Computed values

compound, space group, case, theory, result
Al4 Fe3 Ni1, P4/mmm, (104)-oriented surface, r2SCAN meta-GGA, surface energy 1.61 J/m2
Li2 N8 Sc2 Zr5, P-3m1, -, r2SCAN meta-GGA, density 5.77 g cm⁻³; decomposition energy (negative if stable) 53 meV atom⁻¹; atomization energy per atom 6.37 eV per atom; D(E_F) 0.20 per eV per atom